Calculated properties

[r2SCAN+rVV10] KCuZrTe2Se [Cmcm]: electronic density of states N(E_F) with SO coupling = 0.03 per eV per atom
[r²SCAN] ScPt3Ga2 [P63/mmc]: electronic density of states N(E_F) with SO coupling = 0.28 per eV per atom
[r²SCAN] orthorhombic TaMn₂B₄ [Immm, no. 71]: electronic density of states N(E_F) with SO coupling = 0.24 per eV per atom, cohesive energy E_c including the spin-orbit interaction = 6.13 eV/atom
[r²SCAN] monoclinic Mg₆In₅Sb [P2/m, no. 10]: electronic density of states N(E_F) with SO coupling = 0.38 per eV per atom